Calculations on silicon on the hafnium site near the interface of a-HfO2 on a-InGaZn4O7 (5.4 Å into the amorphous HfO2 from interface 1, at a site bonded to 7 O) with DFT (r2SCAN) (remark: one site in one model; shallow levels aren't counted) yield an only stable charge state within the gap of amorphous InGaZn4O7 of 0.00 e.